First-principles data

Crystal	Symmetry	Case	Method	Remark	Result	experiment
BiSi$_{2}$NbO$_{8}$(100) surface	I$\bar{4}$m2	6.9 Å film	PBE0@PBE	-	computed smallest direct gap 4.486 eV	-
Ru2Ni2SnGeSi2	Pm	-	SevenNet-l3i5 (machine-learned potential)	doubtful: it relaxed to a cell whose proportions differ from the given one's by over 8%	shear modulus (Hill average) 45.96 GPa; Young's modulus (Hill average) 125.9 GPa; highest zone-centre vibration of the computed cell 392.3 cm⁻¹; energy of mixing from RuNiGeSi and RuNiSnSi in the Pm structure 67.15 meV/atom	-
ordered Mg$_{0.5}$Zn$_{0.5}$	-	(100)-oriented slab, about 8 Å thick ({11-20} on the underlying hexagonal axes), with In for the outermost Mg	DFT-PBEsol	-	work function 4.06 eV	-
PtCuAl$_{3}$(11$\bar{2}$0) surface	P3m1	8.5 Å film	DFT-PBE	-	work function 4.60 eV	-
Hg$_{2}$ZnSSe$_{2}$(010) surface	Cm	8.5 Å film	DFT-PBE	-	computed band gap 0.92 eV	-
β′-CuZn(110) surface	-	10.5 Å film	DFT-PBE	-	mean distance to the nearest neighbour 2.547 Å; distance between the film's outermost nuclei 8.639 Å; shortest distance between two atoms 2.522 Å	-
TiO2	Pnma	N substituting for O (2-fold site), 1 in 16	WC	doubtful: it includes the strain energy of another functional's geometry	substitution energy 5.02 eV	-
V$_{2}$MnCo(110) surface	P4/mmm	6.1 Å film	DFT-r2SCAN	doubtful: it includes the strain energy of another functional's geometry	surface energy 2.80 J/m2	-
PbTe	Fm-3m	(110) surface, 18.1 Å film	DFT (LDA)	-	mean distance to the nearest neighbour 3.059 Å; distance between the film's outermost nuclei 16.00 Å; shortest distance between two atoms 3.019 Å	-
VCoAg	Imm2	(100) surface, 4.4 Å film	DFT-PBE	doubtful	work function 4.06 eV	-
orthorhombic PtSi	Pnma	(010) surface, 5.4 Å film	DFT-PBEsol	-	work function 4.88 eV	PtSi (Pnma): work function 5.4 eV (approximate mid-value of reported values)
chalcopyrite MgSiP2	I-42d	neutral P vacancy, 32-atom cell, from the pure elements	DFT-r2SCAN	doubtful: it includes the strain energy of another functional's geometry	formation energy 3.41 eV	-
ordered InSe$_{0.5}$S$_{0.5}$	-	isolated sheet	WC	-	computed widest gap near the Fermi level 1.851 eV; computed gap between filled and empty levels 1.851 eV	-
C11b WSi$_{2}$(101) surface	-	6.0 Å film	AM05	-	work function 4.89 eV	WSi2 (I4/mmm): work function 4.62 eV
monoclinic Ag$_{2}$CO$_{3}$(001) surface	-	9.8 Å film	DFT-r2SCAN	-	electron affinity 4.99 eV	-
TaNbO$_{5}$	P2$_{1}$/m	neutral tantalum-site vacancy, 28-atom cell	DFT-r2SCAN	-	net spin moment of the cell 3 μB; largest spin moment on one atom 0.621 μB	-